Simulation summary

Q: What does r²SCAN give for Cs4Pd(PO4)2 [P-1]?
A: The number of electrons in occupied 5p states per Cs atom is 5.9, the centroid of the occupied Cs 5p PDOS (E_VBM = 0) is -7.28 eV, the number of electrons in occupied 4d states per Pd atom is 8.6, the centroid of the occupied Pd 4d PDOS (E_VBM = 0) is -1.57 eV, the number of electrons in occupied 3p states per P atom is 1.1 and the centroid of the occupied P 3p PDOS (E_VBM = 0) is -5.14 eV.

Q: What does r²SCAN+rVV10 give for C14H6Br2O2 [P-1, no. 2]?
A: The number of electrons in occupied 4p states per Br atom is 5.0 and the centroid of the occupied Br 4p PDOS (E_VBM = 0) is -2.38 eV.

Task: estimate the r²SCAN result for Sc6RhZn2 [Immm].
Answer: number of electrons in occupied 3d states per Sc atom 1.9, occupied Sc 3d band center relative to the Fermi level -1.26 eV, number of electrons in occupied 4d states per Rh atom 8.4, occupied Rh 4d band center relative to the Fermi level -2.78 eV, number of electrons in occupied 3d states per Zn atom 9.9 and occupied Zn 3d band center relative to the Fermi level -7.31 eV

Q: What does r²SCAN give for the yttrium nickel silicide YNiSi [P-6m2, no. 187]?
A: The number of electrons in occupied 4d states per Y atom is 2.0, the occupied Y 4d band center relative to the Fermi level is -2.39 eV, the number of electrons in occupied 3d states per Ni atom is 8.9, the occupied Ni 3d band center relative to the Fermi level is -2.00 eV, the number of electrons in occupied 3p states per Si atom is 3.2 and the occupied Si 3p band center relative to the Fermi level is -2.65 eV.

Task: estimate the r²SCAN result for the calcium uranium phosphide CaU3P4 [Cmmm, no. 65].
Answer: number of electrons in occupied 6d states per U atom 2.6, number of electrons in occupied 5f states per U atom 2.9, occupied U 5f band center relative to the Fermi level -0.69 eV, number of electrons in occupied 3p states per P atom 3.7 and occupied P 3p band center relative to the Fermi level -2.56 eV

Q: What does r²SCAN give for LiScAs2O7 [C2]?
A: The number of electrons in occupied 3d states per Sc atom is 1.1, the centroid of the occupied Sc 3d PDOS (E_VBM = 0) is -2.67 eV, the number of electrons in occupied 4s states per As atom is 0.5, the centroid of the occupied As 4s PDOS (E_VBM = 0) is -8.32 eV, the number of electrons in occupied 4p states per As atom is 1.2 and the centroid of the occupied As 4p PDOS (E_VBM = 0) is -4.50 eV.

Task: estimate the r²SCAN result for Ti4NbFe intermetallic [C2/m, no. 12].
Answer: number of electrons in occupied 3d states per Ti atom 2.9, occupied Ti 3d band center relative to the Fermi level -1.51 eV, number of electrons in occupied 4d states per Nb atom 4.5, occupied Nb 4d band center relative to the Fermi level -1.83 eV, number of electrons in occupied 3d states per Fe atom 6.9 and occupied Fe 3d band center relative to the Fermi level -1.93 eV

Task: estimate the r²SCAN result for Y4CNSe2 [P2/m, no. 10].
Answer: number of electrons in occupied 4p states per Se atom 4.6 and occupied Se 4p band center relative to the Fermi level -4.36 eV

Q: What does r²SCAN give for Na8PbSi6O18 [R-3m, no. 166]?
A: The number of electrons in occupied 2p states per O atom is 5.2 and the centroid of the occupied O 2p PDOS (E_VBM = 0) is -2.16 eV.

Task: estimate the r²SCAN+rVV10 result for Fr6Po2O [P-3m1, no. 164].
Answer: number of electrons in occupied 6p states per Po atom 5.3, centroid of the occupied Po 6p PDOS (E_VBM = 0) -0.54 eV, number of electrons in occupied 2p states per O atom 5.4 and centroid of the occupied O 2p PDOS (E_VBM = 0) -0.30 eV

Q: What does r²SCAN give for NaLi2BO3 [P21/c, no. 14]?
A: The number of electrons in occupied 2p states per B atom is 1.1, the centroid of the occupied B 2p PDOS (E_VBM = 0) is -4.15 eV, the number of electrons in occupied 2p states per O atom is 5.2 and the centroid of the occupied O 2p PDOS (E_VBM = 0) is -2.44 eV.

Task: estimate the r²SCAN result for Sc4SiPSe2 [P2/m, no. 10].
Answer: number of electrons in occupied 3d states per Sc atom 1.8, occupied Sc 3d band center relative to the Fermi level -3.00 eV, number of electrons in occupied 3p states per Si atom 3.4, occupied Si 3p band center relative to the Fermi level -2.09 eV, number of electrons in occupied 3p states per P atom 4.1 and occupied P 3p band center relative to the Fermi level -3.37 eV

Q: What does r²SCAN give for the lithium lanthanum palladium germanide LiLaPdGe2 [I-4m2, no. 119]?
A: The number of electrons in occupied 4s states per Ge atom is 1.4, the occupied Ge 4s band center relative to the Fermi level is -8.43 eV, the number of electrons in occupied 4p states per Ge atom is 3.0 and the occupied Ge 4p band center relative to the Fermi level is -2.38 eV.

Q: What does r²SCAN+U give for FeBPO4(OH)2 [P3221, no. 154]?
A: The number of electrons in occupied 3d states per Fe atom is 6.2, the centroid of the occupied Fe 3d PDOS (E_VBM = 0) is -3.32 eV, the number of electrons in occupied 1s states per H atom is 0.3, the centroid of the occupied H 1s PDOS (E_VBM = 0) is -8.61 eV, the number of electrons in occupied 2p states per B atom is 1.1 and the centroid of the occupied B 2p PDOS (E_VBM = 0) is -8.33 eV.

Task: estimate the r²SCAN result for YTiS3 [P21/c].
Answer: number of electrons in occupied 4d states per Y atom 1.8, number of electrons in occupied 3d states per Ti atom 2.7, occupied Ti 3d band center relative to the Fermi level -3.00 eV, number of electrons in occupied 3p states per S atom 4.7 and occupied S 3p band center relative to the Fermi level -3.88 eV

Task: estimate the r²SCAN result for the titanium bismuth phosphide Ti4Bi2P [I4/mcm, no. 140].
Answer: number of electrons in occupied 3p states per P atom 3.6 and occupied P 3p band center relative to the Fermi level -5.05 eV

Task: estimate the r²SCAN result for ScIr2SiB [I4mm].
Answer: number of electrons in occupied 3d states per Sc atom 1.8, occupied Sc 3d band center relative to the Fermi level -2.71 eV, number of electrons in occupied 5d states per Ir atom 8.0, occupied Ir 5d band center relative to the Fermi level -3.89 eV, number of electrons in occupied 3p states per Si atom 2.8 and occupied Si 3p band center relative to the Fermi level -4.90 eV

Q: What does r²SCAN give for Ca2Pd2GaAl intermetallic [Ibam, no. 72]?
A: The number of electrons in occupied 3p states per Al atom is 2.3 and the occupied Al 3p band center relative to the Fermi level is -3.12 eV.

Task: estimate the r²SCAN result for the strontium manganese palladium arsenide Sr2MnPd3As4 [P-4m2, no. 115].
Answer: number of electrons in occupied 4p states per As atom 4.0 and occupied As 4p band center relative to the Fermi level -3.44 eV

Task: estimate the r²SCAN+rVV10 result for the lithium scandium neptunium telluride Li4Sc3NpTe8 [R-3m, no. 166].
Answer: number of electrons in occupied 3d states per Sc atom 1.6, centroid of the occupied Sc 3d PDOS (E_VBM = 0) -2.74 eV, number of electrons in occupied 6d states per Np atom 2.2, number of electrons in occupied 5f states per Np atom 4.2, centroid of the occupied Np 5f PDOS (E_VBM = 0) -0.92 eV and number of electrons in occupied 5s states per Te atom 1.7

Q: What does r²SCAN+rVV10 give for C14H15N3O4S [P-1, no. 2]?
A: The number of electrons in occupied 2p states per N atom is 3.0, the centroid of the occupied N 2p PDOS (E_VBM = 0) is -6.59 eV, the number of electrons in occupied 3p states per S atom is 4.4 and the centroid of the occupied S 3p PDOS (E_VBM = 0) is -1.12 eV.

Q: What does r²SCAN give for La3Ag4Ga4 intermetallic [Immm, no. 71]?
A: The number of electrons in occupied 4s states per Ga atom is 1.3, the occupied Ga 4s band center relative to the Fermi level is -6.33 eV, the number of electrons in occupied 4p states per Ga atom is 2.4 and the occupied Ga 4p band center relative to the Fermi level is -2.00 eV.

Task: estimate the r²SCAN+rVV10 result for the strontium calcium tin chloride SrCaSn2Cl8 [P-1, no. 2].
Answer: number of electrons in occupied 5s states per Sn atom 1.9, centroid of the occupied Sn 5s PDOS (E_VBM = 0) -4.18 eV, number of electrons in occupied 5p states per Sn atom 1.3, number of electrons in occupied 3p states per Cl atom 5.6 and centroid of the occupied Cl 3p PDOS (E_VBM = 0) -2.32 eV

Q: What does r²SCAN give for the lanthanum gallium germanide La12Ga9Ge11 [Amm2, no. 38]?
A: The number of electrons in occupied 4p states per Ga atom is 1.9, the occupied Ga 4p band center relative to the Fermi level is -2.64 eV, the number of electrons in occupied 4s states per Ge atom is 1.3, the occupied Ge 4s band center relative to the Fermi level is -8.18 eV, the number of electrons in occupied 4p states per Ge atom is 2.7 and the occupied Ge 4p band center relative to the Fermi level is -2.54 eV.